crystal & space group & case & theory & remark & Seebeck coefficient S at T = 600 K and doping concentration 1e+18 cm⁻³ [μV/K] & Seebeck coefficient S at T = 600 K and doping concentration 1e+19 cm⁻³ [μV/K] & Seebeck coefficient S at T = 600 K and doping concentration 1e+20 cm⁻³ [μV/K] & Seebeck coefficient S at T = 600 K and doping concentration 1e+21 cm⁻³ [μV/K] \\
\hline
K3Nb3O6(BO3)2 & P31m & holes & r2SCAN with spin–orbit coupling & The holes are so heavy that they may hop rather than move in bands, which the calculation assumes & 886 & 687 & 489 & 294 \\
InSe & I4/mmm, tetragonal & holes & HSE06 with spin–orbit coupling & - & -20 & 78 & 157 & 69 \\